DFT results

## ZrSc3Au4 (space group I4mm)
HSE results
remark: doubtful: the cell and its end members may not have kept one structure
ZrAu–ScAu mixing energy (P4/nmm endmembers as reference): 52.37 meV per atom